Crystal & Space group & Theory & Result \\
\hline
Nb$_{3}$W$_{2}$ & I4/mmm & HSE06 & formation energy from the elements -0.03 eV per atom \\
Ag$_{2}$CdGeO$_{3}$Se & Cm & r2SCAN & density 6.478 g/cc; average distance from each atom to its closest neighbor 2.031 Å; unit cell dimension a 7.232 Å; lattice constant b 6.944 Å; cell length c 6.143 Å; cell angle beta (conventional cell) 118.7 deg \\